Computed values

## fluorinated monoclinic ZrO2(001), with 7.5 bridging F per nm², after replacing 5.6 O per nm² by 2 F each, reaction O(surface) + 2 HF(g) → 2 F(surface) + H2O(g), in-plane supercell area: 1.07 nm2
HSE06//r2SCAN+rVV10 results
remark: not checked against measurements
integral reaction energy at this coverage, averaged from zero coverage: -1.22 eV
average reaction energy from 3.7 per nm² to this coverage: -0.69 eV

## initially clean Si(100)-p(2×2) with buckled dimers after adsorption of 3.4 N atoms per nm², reaction NH3(g) → N(surface) + 3/2 H2(g), in-plane supercell area: 1.18 nm2
rev-vdW-DF2//r2SCAN+rVV10 results
remark: r2SCAN+rVV10 missed its lab check on metals; a rebuilt layer, which a real surface needn't reach
integral reaction energy at this coverage, averaged from zero coverage: -0.46 eV

## 4H-SiC(0001) surface with every top Si atom bearing one H, once 12.2 H/nm² have been adsorbed, reaction H(g) → H(surface), in-plane supercell area: 0.98 nm2
RPBE//r2SCAN+rVV10 results
remark: r2SCAN+rVV10 missed its lab check on metals; a rebuilt layer, which a real surface needn't reach; on the hexagonally stacked one of this polytype's two terraces
integral reaction energy at this coverage, averaged from zero coverage: -2.13 eV

## initially bare tetragonal SrTiO3(001), SrO-ended, after adsorbing 9.9 HBr per nm², reaction HBr(g) → HBr(surface, split or whole), 1.21 nm² cell
RPA@PBEsol//r2SCAN+rVV10 results
remark: not checked against measurements; a lower structure may exist; a rebuilt layer, which a real surface needn't reach
integral reaction energy at this coverage, averaged from zero coverage: -1.70 eV

## initially clean (100) surface of NbN after 7.7 N per nm² have each been replaced by 3 F, reaction N(surface) + 3 HF(g) → 3 F(surface) + NH3(g), in-plane supercell area: 0.78 nm2
rev-vdW-DF2//r2SCAN+rVV10 results
remark: not checked against measurements; a rebuilt layer, which a real surface needn't reach; r2SCAN+rVV10's magnetism here may be an artefact; the slab may be too thin
integral reaction energy at this coverage, averaged from zero coverage: -2.56 eV
average reaction energy from 5.2 per nm² to this coverage: -2.42 eV

## initially clean Nb(110) after adsorption of 1.1 H atoms per nm², reaction H(g) → H(surface), in-plane supercell area: 0.92 nm2
rev-vdW-DF2//r2SCAN+rVV10 results
remark: r2SCAN+rVV10 missed its lab check
integral reaction energy at this coverage, averaged from zero coverage: -3.36 eV

## GaN(0001) (0.75 ML OH and 0.25 ML H2O filling the Ga top sites) + 3.8 HCl adsorbed per nm², reaction HCl(g) → HCl(surface, split or whole), in-plane supercell area: 1.05 nm2
RPBE//r2SCAN+rVV10 results
remark: not checked against measurements; a rebuilt layer, which a real surface needn't reach; the polar slab has an unscreened field; the starting surface has a lower form
integral reaction energy at this coverage, averaged from zero coverage: -1.17 eV
average reaction energy from 1.9 per nm² to this coverage: -0.76 eV

## monolayer MoS2 + 8.6 Cl/nm² adsorbed, reaction 1/2 Cl2(g) → Cl(surface), in-plane supercell area: 1.40 nm2
rev-vdW-DF2//r2SCAN+rVV10 results
remark: not checked against measurements; a rebuilt layer, which a real surface needn't reach
average reaction energy from 2.9 per nm² to this coverage: -0.16 eV

## initially clean Mo(211) after adsorption of 8.3 Br atoms per nm², reaction HBr(g) → Br(surface) + 1/2 H2(g), in-plane supercell area: 0.97 nm2
rev-vdW-DF2//r2SCAN+rVV10 results
remark: r2SCAN+rVV10 missed its lab check; r2SCAN+rVV10's magnetism here may be an artefact
integral reaction energy at this coverage, averaged from zero coverage: -2.21 eV

## AlN(10-10) with one OH on each top Al and one H on each top N, after 6.5 OH per nm² are replaced by Br, reaction OH(surface) + HBr(g) → Br(surface) + H2O(g), in-plane supercell area: 0.93 nm2
rev-vdW-DF2//r2SCAN+rVV10 results
remark: not checked against measurements; the starting surface has a lower form
integral reaction energy at this coverage, averaged from zero coverage: 0.17 eV
average reaction energy from 4.3 per nm² to this coverage: 0.47 eV

## fluorinated anatase TiO2(101), with 5.2 terminal F and 5.2 bridging F per nm², after adsorbing 0.9 HF per nm², reaction HF(g) → HF(surface, split or whole), in-plane supercell area: 1.16 nm2
rev-vdW-DF2//r2SCAN+rVV10 results
remark: not checked against measurements
integral reaction energy at this coverage, averaged from zero coverage: -0.15 eV

## initially bare Cu(111), after adsorbing 18.2 Br per nm², reaction HBr(g) → Br(surface) + 1/2 H2(g), 0.66 nm² cell
r2SCAN+rVV10 results
remark: this method missed its lab check; a lower structure may exist; a rebuilt layer, which a real surface needn't reach
integral reaction energy at this coverage, averaged from zero coverage: -0.68 eV

## initially clean Ru(10-10) after adsorption of 2.2 Cl atoms per nm², reaction HCl(g) → Cl(surface) + 1/2 H2(g), in-plane supercell area: 0.92 nm2
rev-vdW-DF2//r2SCAN+rVV10 results
remark: r2SCAN+rVV10 missed its lab check; its electronic state is in doubt; r2SCAN+rVV10's magnetism here may be an artefact
integral reaction energy at this coverage, averaged from zero coverage: -1.77 eV

## (111)-oriented bixbyite Y2O3 with 3.1 oxygen atoms per nm² of its clean surface exchanged for bromine at 2 Br per O, reaction O(surface) + 2 HBr(g) → 2 Br(surface) + H2O(g), in-plane supercell area: 1.94 nm2
r2SCAN+rVV10 results
remark: not checked against measurements; a rebuilt layer, which a real surface needn't reach
integral reaction energy at this coverage, averaged from zero coverage: -3.26 eV
average reaction energy from 1.5 per nm² to this coverage: -2.64 eV

## initially bare α-Al2O3(1-102), after replacing 4.1 O per nm² by 2 F each, reaction O(surface) + 2 HF(g) → 2 F(surface) + H2O(g), 1.22 nm² cell
rev-vdW-DF2//r2SCAN+rVV10 results
remark: not checked against measurements; a rebuilt layer, which a real surface needn't reach
integral reaction energy at this coverage, averaged from zero coverage: -2.07 eV
average reaction energy from 1.6 per nm² to this coverage: -2.12 eV

## Ge(110), with one H on each top Ge atom, after replacing 0.7 H per nm² by Cl, reaction H(surface) + HCl(g) → Cl(surface) + H2(g), 1.36 nm² cell
RPBE//r2SCAN+rVV10 results
remark: r2SCAN+rVV10 missed its lab check on metals
integral reaction energy at this coverage, averaged from zero coverage: -0.52 eV

## H-terminated diamond(100)-(2×1), one H per dimer atom, at an adsorbed HF density of 2.0 per nm², reaction HF(g) → HF(surface, split or whole), in-plane supercell area: 1.01 nm2
r2SCAN+rVV10 results
remark: this method missed its lab check on metals; a rebuilt layer, which a real surface needn't reach
integral reaction energy at this coverage, averaged from zero coverage: 0.29 eV
average reaction energy from 1.0 per nm² to this coverage: -0.40 eV

## initially clean Rh(111) after adsorption of 8.0 F atoms per nm², reaction HF(g) → F(surface) + 1/2 H2(g), in-plane supercell area: 0.75 nm2
rev-vdW-DF2//r2SCAN+rVV10 results
remark: r2SCAN+rVV10 missed its lab check; r2SCAN+rVV10's magnetism here may be an artefact
integral reaction energy at this coverage, averaged from zero coverage: 0.24 eV

## O/GaAs(110) with 4.4 O atoms nm⁻² adsorbed on the originally clean surface, reaction H2O(g) → O(surface) + H2(g), in-plane supercell area: 1.35 nm2
(RPA+rSE)@PBEsol//r2SCAN+rVV10 results
remark: r2SCAN+rVV10 missed its lab check on metals; a rebuilt layer, which a real surface needn't reach
integral reaction energy at this coverage, averaged from zero coverage: -0.40 eV

## GeO2(110) (rutile, initially clean) + 3.7 HBr(ads) per nm², reaction HBr(g) → HBr(surface, split or whole), in-plane supercell area: 1.07 nm2
RPBE//r2SCAN+rVV10 results
remark: not checked against measurements; sensitive to the slab's thickness
integral reaction energy at this coverage, averaged from zero coverage: -0.68 eV
average reaction energy from 2.8 per nm² to this coverage: 0.08 eV

## rearranged clean β-Si3N4(0001) + 12.0 H(ads) per nm², reaction H(g) → H(surface), in-plane supercell area: 1.50 nm2
r2SCAN+rVV10 results
remark: not checked against measurements; a rebuilt layer, which a real surface needn't reach; its edge-sharing tetrahedra may be unusually reactive
integral reaction energy at this coverage, averaged from zero coverage: -3.63 eV

## 0.9 Cl atoms nm⁻² on initially bare CoSi2(111) ending in a Si-Co-Si trilayer, reaction Cl(g) → Cl(surface), in-plane supercell area: 1.10 nm2
rev-vdW-DF2//r2SCAN+rVV10 results
remark: not checked against measurements
integral reaction energy at this coverage, averaged from zero coverage: -3.26 eV

## HCl-adsorbed a-InGaZnO4 (3.4 HCl/nm², initially bare surface), reaction HCl(g) → HCl(surface, split or whole), in-plane supercell area: 1.16 nm2
HSE06//r2SCAN+rVV10 results
remark: not checked against measurements; a rebuilt layer, which a real surface needn't reach; one patch of a glass that a learned potential made
integral reaction energy at this coverage, averaged from zero coverage: -2.11 eV
average reaction energy from 1.7 per nm² to this coverage: -2.02 eV

## α-quartz SiO2(10-10) with 7.6 vicinal silanols per nm², after adsorbing 3.1 HF per nm², reaction HF(g) → HF(surface, split or whole), in-plane supercell area: 1.31 nm2
RPA@PBEsol//r2SCAN+rVV10 results
remark: not checked against measurements
integral reaction energy at this coverage, averaged from zero coverage: -0.71 eV